Calculations on Ta on the Al site (TaAl) in intermetallic Mo3Al in Pm-3n, cubic with PBEsol on r²SCAN geometries (remark: not checked against measurements) yield a heat of solution of tantalum (references: bulk Ta and bulk Al) of 1.38 eV.

Calculations on gaseous La(OMe)3 (name: trimethoxolanthanum) with binary-encounter-Bethe (BEB) theory on G0W0 levels//ωB97X-D3(BJ) (remark: not checked against measurements) yield an electron-impact TICS at 70 eV of 21.4 Å², an electron-impact TICS at 100 eV of 21.1 Å², an electron-impact TICS at 200 eV of 17.0 Å², an electron-impact TICS at 500 eV of 10.1 Å² and an electron-impact TICS at 1000 eV of 6.18 Å².

Calculations on Zn on the Ga site next to a P vacancy defect (ZnGa–VP) in zincblende gallium phosphide (in its lowest form at each charge) with DFT (r2SCAN) (remark: not checked against measurements) yield a relaxation volume (charge state +2, electron reservoir at the VBM) of 17.0 Å³, a defect relaxation volume in charge state +2 at EF = E_CBM of 10.8 Å³, a formation energy shift per percent of tensile biaxial (001) strain, q = +2, at EF = EV of -107 meV/%, a strain derivative of the defect formation energy for uniaxial stress along [110] (tensile strain positive), charge state +2, EF at the VBM, minimum over defect orientations of -62 meV/% and a formation energy change per unit tensile strain under [110] uniaxial stress, highest value over orientations, q = +2, EF at the valence band maximum of -43 meV/%.

Calculations on Rh on the Ga site (RhGa) in ordered Ga0.75Al0.25P in P-43m, cubic (an ordered alloy) with r²SCAN with HSE06 band edges (remark: a lower state may be missing) yield an E_ZPL (electron capture, initial charge +1) of 1.62 eV, a dFC (electron capture, initial charge state +1) of 0.24 eV, a mean energy of the phonons coupled to electron capture by a center of charge +1 of 28 meV, a lower limit of the Huang-Rhys parameter for electron capture at q = +1 of 8.6, a classical activation energy for non-radiative electron capture by a centre of charge +1 of 1.97 eV and an emission bandwidth at 300 K for electron capture by a center of charge +1 of 0.27 eV.

Calculations on the adsorbed product of the step O-SiH2(NEt2)* + O3 → O-SiH(NEt2)(OOOH)* (earlier: SiH2(NEt2)2 binds at O-H and loses NEt2 as HNEt2) on (101)-oriented α-cristobalite SiO2 with a single-silanol surface concentration of 4.9 × 10¹⁴ cm⁻² (coverage 0.61 per nm²) with r²SCAN on r²SCAN+rVV10 geometries (remark: the product may have lower forms) yield a change in the vacuum energy level from the adsorbate-free to the adsorbate-covered surface of -0.45 eV.

With DFT (r2SCAN), we obtain for an O atom (bonded to 3 In and 1 Zn; 3.43 Å from the defect) at an O vacancy holding one H (charge +1; as H on metal; the missing O was bonded to 3 In; nearest metals In at 2.0 Å, In at 2.0 Å, In at 2.2 Å, Zn at 3.3 Å and In at 3.6 Å) in amorphous indium-zinc oxide (5:1 In:Zn) (remark: not checked against measurements; a learned potential made the glass; without the cell's charged background, about 0.2 eV higher per unit of positive charge; with the core hole its sign may differ) an O 1s binding energy shift without final-state effects, relative to the O average in the defect-free film of 0.07 eV and an initial-state contribution to the O 1s binding energy shift, referenced to the same atom with no defect present of 0.08 eV.

Calculations on the oxidative addition reaction RuH2(PF3)3 + CH3OH → RuH3(CH3O)(PF3)3 in the gas phase with PW6B95-D3(BJ)//ωB97X-D3(BJ) (remark: the same calculation in ωB97M-V missed its lab check on transition metals' reaction enthalpies; a species has a lower, rearranged form; a species is a high-lying quintet, not what would really form) yield a ΔrH(298 K) of 522.6 kJ/mol.

With PBEsol on r²SCAN+rVV10 geometries, we obtain for a free-standing (0001) film of 6 cation layers cut from wurtzite (P63mc) GaN (2×2 cell, with 4 × (Cl⁻ added on the positive face and H⁺ added on the negative face) per 35 Å² cell) (remark: not checked against measurements; the relaxation didn't fully converge; unsure, as the film's gap is nearly or fully closed in r2SCAN+rVV10; includes the effect of the field from its faces' net charge) a slab energy in excess of the bulk crystal and free HCl at 0 K, divided by the total area of both surfaces of 0.108 J/m², an excess energy over bulk wurtzite (space group P63mc) and isolated HCl at 0 K of 19.8 meV per cation and a total-energy change per pair of compensating surface charges, relative to the bare film, with HCl consumed (negative if favored) of -3.263 eV.

Calculations on an O atom (bonded to 1 In and 2 Ga; 3.49 Å from the defect) at an O vacancy (charge 0; the missing O was bonded to 2 In and 2 Ga; nearest metals In at 1.8 Å, Ga at 2.1 Å, Ga at 2.1 Å, In at 2.6 Å and Ga at 3.3 Å) in amorphous indium-gallium oxide (1:2 In:Ga) with DFT (r2SCAN) (remark: such values missed their lab check; a learned potential made the glass) yield a C_Q (e²qQ/h) of ¹⁷O of 4.62 MHz and a quadrupolar asymmetry parameter ηQ of 0.45.

Calculations on dissolved In in ZrSi2 in Cmcm (rich limits set by the pure elements or spontaneous vacancies, ignoring other compounds) with optB86b-vdW on r²SCAN geometries (remark: the same calculation in r2SCAN missed its lab check) yield a Q (V_Si mechanism, equilibrium, Zr-rich, from the most stable site) of 1.03 eV and an activation energy for Si-vacancy-mediated diffusion at equilibrium under Si-rich conditions, referenced to the most stable site of 2.04 eV.

Calculations on the reaction ScBr3* → Sc vacancy + ScBr3(g) at a top Sc atom (originally bonded to 6 F) on sixfold-coordinated site on ScF3(100) (1.62 nm² cell) with HSE06-D3(BJ)//r²SCAN+rVV10 (remark: not checked against measurements; a state may be metastable; includes a rearrangement of the surface; the vacancy's form may be peculiar to r2SCAN+rVV10) yield a desorption energy of the volatile etch product of 4.58 eV.

Calculations on the nearest metal to an H on metal at an O vacancy holding two H (charge +2) in a-InGaZnO (In:Ga:Zn = 4:1:1) with LAK on r²SCAN geometries (remark: such values missed their lab check, which had only other elements; a learned potential made the glass; some sites aren't minima in HSE06; some sites include a lasting rearrangement of the glass) yield a ¹¹⁵In NMR quadrupolar coupling magnitude abs(C_Q), averaged over 6 In sites of 177 MHz, a smallest ¹¹⁵In NMR quadrupolar coupling magnitude C_Q among 6 sites where the atom in question is indium of 102 MHz, a largest absolute ¹¹⁵In quadrupole coupling constant C_Q among 6 sites where the atom is In of 281 MHz, a 1σ dispersion in the magnitude of C_Q (e²qQ/h) for ¹¹⁵In over 6 indium sites of 86 MHz, a ⟨abs(C_Q)⟩ of ¹¹⁵In over 3 sites bonded to 4 O and 1 H of 249 MHz and a ⟨abs(C_Q)⟩ of ¹¹⁵In over 3 sites bonded to 5 O and 1 H of 105 MHz.

Calculations on the N adatom on the (100) surface of titanium nitride (TiN) in Fm-3m, cubic (unreconstructed, with the step along [010], on the vicinal (501) surface with terraces 10.5 Å wide, one N per 8.4 Å of step, with N at the step, bonded to 1 Ti of the step's foot and 1 Ti of the step's edge) with DFT (PBEsol) (remark: not checked against measurements) yield a relative energy ΔE with respect to the most favorable terrace site of -1.57 eV.

With r²SCAN+rVV10, we obtain for the reaction Si-CH3 + CH3OH → Si-OCH3 + CH4 of one molecule with one Si-CH3 bond in hydrogenated amorphous silicon carbide (SiC:H) with 42% H (modelled as Si40C44H60) (at one 1.88 Å bond picked as typical, with the attacked Si bonded to 4 C, and the leaving C to 3 H and 1 Si at angles of 106°, 108° and 120° to the bond, with the molecule beside it, before it reacts) (remark: the glass is a bond-switching model) a d(Si–C) between the attacked and leaving atoms of 1.88 Å, a r(Si_attacked–O_molecule) of 4.30 Å, a distance d(O–H) between the molecule's O and the H being transferred of 0.98 Å and a distance between the leaving-group carbon and the transferring hydrogen of 2.90 Å.

Calculations on an In atom (bonded to 6 O at 2.11 to 2.32 Å) in amorphous In-Ga-Zn oxide (In:Ga:Zn = 1:3:6) (defect-free, quenched sample 6) with LAK on r²SCAN geometries (remark: such values missed their lab check, which had only other elements; a learned potential made the glass; the sign means little, as η is near 1) yield a ¹¹⁵In nuclear quadrupole coupling constant (C_Q) of -159 MHz.

With r²SCAN with spin–orbit coupling, we obtain for niobium boride (Nb3B4) in Immm, orthorhombic (remark: not checked against measurements) a specific Sharvin conductance, (111) plane of 0.726 ×10¹⁵ S/m² and a ballistic conductance per area, mean over all planes of 0.709 ×10¹⁵ S/m².

Calculations on the intermediate in the aqueous cleavage of the In-As bond of In(OH)2(H2O)-AsH2 (a cluster model of InAs) by water (6 further explicit waters, in pure water, hydrolysis; at this point: with the bond whole and no new group other than water on the metal) with ωB97M-V/SMD//B3LYP-D4 yield an In–As(leaving group) Wiberg bond index of 0.47, a q_IAO(central In) of 1.46 e and an IAO partial charge of the leaving arsenic atom of 0.29 e.

With ωB97X-D3(BJ), we obtain for gaseous Fe(CO)3(py)⁻ (doublet, anion of: tricarbonyl(pyridine)iron) a ZPE of 3.041 eV.

With transition-state theory on rev-vdW-DF2//r²SCAN+rVV10, we obtain for the reaction O-H* + Sn(hmds)2 → O-Sn(hmds)* + SiMe3(NHSiMe3) (first ligand exchange; hmds = bis(trimethylsilyl)amido) on rutile SnO2(110), hydroxylated with 4.7 terminal OH/nm² and 4.7 bridging OH/nm² (1.29 nm² cell) (remark: r2SCAN+rVV10 missed its lab check on barriers; crowded by its periodic images; other bonds change too; sensitive to the slab's thickness) a log10 of the rate constant in s⁻¹ from the adsorbed state at 100 °C of 10.2, a log10 of the rate constant in s⁻¹ from the adsorbed state at 200 °C of 10.7, a log10 of the rate constant in s⁻¹ from the adsorbed state at 300 °C of 11.0 and a log10 of the rate constant in s⁻¹ from the adsorbed state at 400 °C of 11.2.

Calculations on the ligand transfer Cl* + HBr → Br* + HCl, which hands Br to a top Ni atom (originally bonded to 5 Cl) on (10-14) facet of NiCl2 (1.44 nm² cell) with RPBE//r²SCAN+rVV10 (remark: not checked against measurements; includes a rearrangement after desorption) yield a desorption energy of the product molecule of -1.19 eV.

With ωB97M-V//ωB97X-D3(BJ), we obtain for the gas-phase ion-pair formation e⁻ + MoCl(NCMe)2 → Mo(NCMe)2⁺ (rearranged) + Cl⁻ + e⁻ (NCMe: acetonitrile) (remark: not checked against measurements) a thermochemical threshold Eth(0 K) of 6.15 eV.

Calculations on the reaction Zn* + 2 Cl* + 2 PEt3(g) → Zn vacancy + ZnCl2(PEt3)2(g) at a top Zn atom (originally bonded to 4 Cl) on δ-ZnCl2(100) surface (1.82 nm² cell) with r²SCAN+rVV10 (remark: not checked against measurements) yield an overall reaction energy, normalized per atom removed of 0.10 eV.

Calculations on C out-diffusion at Al-terminated Al3Ti(110) (1.4 C atoms/nm², from its most stable site up to 2.15 Å deep to that on the surface) with r²SCAN+rVV10 on rescaled rev-vdW-DF2 geometries (remark: not checked against measurements) yield an overall energy barrier without zero-point correction of 1.66 eV.

Calculations on a threefold-coordinated Si atom with one dangling bond and three Si neighbours, near the interface between Al2O3 and Si(001) (0.9 Å into the Si from interface 1, the upper (001) face of Si against Al2O3, total charge 0, reaction: Si• + H2 → Si-H + H) with hybrid DFT (HSE06) (remark: one path at one site in one model; the bonds that change differ from those named; this method missed its lab check) yield a ΔE(∞), reactants and products each at infinite separation of 1.38 eV.

Calculations on an N dangling bond (back-bonded to two Si atoms) with added H near the Si3N4/Si(001) interface (0.1 Å into the amorphous Si3N4 from interface 2) with DFT (r2SCAN) (remark: one site in one model; this method missed its lab check) yield a r(N-H) at charge 0 of 1.027 Å, a harmonic N-H stretching-mode wavenumber (q = 0) of 3256 cm^-1, an anharmonic ν(N-H), q = 0 of 3021 cm^-1, a harmonic ν(N-D) at q = 0 of 2379 cm^-1 and an anharmonically corrected N-D stretch wavenumber for charge state 0 of 2255 cm^-1.

With DD-RSH-CAM, we obtain for Sb on the S site (SbS) in ordered GeSe0.25S0.75 in P-1, triclinic (an ordered alloy, on the 2i site with 3 Ge neighbours at a mean 2.44 Å) (remark: may be too deep; a charge may not be stable; this method missed its lab check on levels) an E_ZPL (electron capture, initial charge 0) of 1.12 eV, a dFC (electron capture, initial charge state 0) of 0.23 eV, a mean energy of the phonons coupled to electron capture by a center of charge 0 of 18 meV, a lower limit of the Huang-Rhys parameter for electron capture at q = 0 of 12.5, a classical activation energy for non-radiative electron capture by a centre of charge 0 of 0.87 eV and an emission peak energy for radiative electron capture in charge state 0 of 0.89 eV.

Calculations on an In atom (neighbours O at 2.13, 2.15, 2.17, 2.23, 2.32 and 2.36 Å; nearest metal Zn at 3.15 Å; 5.19 Å from the defect) at an O vacancy with one H 2.7 Å away (charge 0; as H on metal; the missing O was bonded to 1 In and 2 Zn; the metals nearest to the vacant site are In at 1.7 Å, Zn at 2.2 Å, Zn at 2.5 Å, Zn at 2.6 Å and Zn at 3.1 Å) in amorphous indium-zinc oxide (1:5 In:Zn) with HSE06 on r²SCAN geometries (remark: a learned potential made the glass; this form is never the stable one in HSE06) yield a Ns↑ − Ns↓ in the atom's PAW sphere of 0.000 electrons, an α minus β p-electron population in the atom's PAW sphere of 0.000 electrons and a d-orbital spin population in the atom's PAW sphere of 0.001 electrons.

With RPBE on rescaled r²SCAN geometries, we obtain for an additional N atom in a-Ti35Si22N43 (mean over cells, without zero-point energy) (remark: not checked against measurements; a most stable site has a host atom moved to another place, and a lower one may have been missed; a learned potential made the glass) an energy of solution per solute atom at the most favorable site with respect to gas-phase N2 of -1.38 eV.

With PBEsol with a finer k-mesh on r²SCAN+rVV10 geometries, we obtain for a zero-bias junction of w-Al0.67Sc0.33N(0001) with Ti-terminated TiN(111) on both sides (8 cation planes thick, ordered alloy with zigzag chains of the rarer cation, rock-salt TiN strained to fit the film, single domain, with Ga in place of all the outermost cations at its top interface, polarized toward the top interface) (remark: the same calculation in HSE06 missed its lab check; the electrode is strained by up to 5.6%; an interface reacted) a Schottky barrier for electrons ΦBn (P away from the contact) of 0.34 eV, a φBn at the interface where P points from the film into the electrode of 0.43 eV, a hole barrier Φh at the interface with negative bound polarization charge of 2.40 eV and a hole injection barrier at the electrode to which the polarization points of 2.31 eV.

With rev-vdW-DF2, we obtain for an ordered monolayer of the carboxylic acid C7HF5O2 (R-COOH → RCOO* + ½ H2, R = pentafluorophenyl) on unmodified silver (111) (3.97 molecules per nm², 2 per cell) (remark: not checked against measurements) a ΔE_rxn per molecule (vs uncoated surface + gas, negative if favourable) of -0.75 eV, a ΔE_rxn per unit area (vs uncoated surface + gas, negative if exothermic) of -3.0 eV/nm² and a work function Φ of the uncoated substrate of 4.78 eV.

With DD-PBE0 on HSE06 geometries, we obtain for C on the O site next to W on the Hf site (CO–WHf) in monoclinic hafnium oxide in P21/c, monoclinic (charge +1, spin 1/2, on the O site with 4 Hf at a mean 2.20 Å, about C1 symmetry, nucleus: Hf with 6 O at 2.03 to 2.23 Å and 1 C at 2.44 Å, 2.44 Å from the atom with the most spin) (remark: hardly checked against measurements for such a metal; this charge is never the stable one; the isotropic part lacks core polarization) a Hf-177 isotropic HFCC of 39.0 MHz and a dipolar ¹⁷⁷Hf hyperfine coupling constant T (A∥ = a_iso + 2T) of 8.12 MHz.

Calculations on an O vacancy with added 2 H near the interface of SiO2 on Si0.75Ge0.25(110) strained to Si (0.3 Å into the amorphous SiO2 from interface 1) with HISS (remark: one site in one model; includes a wider rearrangement of the stack; not checked against measurements) yield a binding energy of 2 H relative to free atoms (positive = bound), in charge state -1 before and after of 3.95 eV and a binding energy of 2 H relative to free atoms (positive = bound), in charge state -2 before and after of 3.44 eV.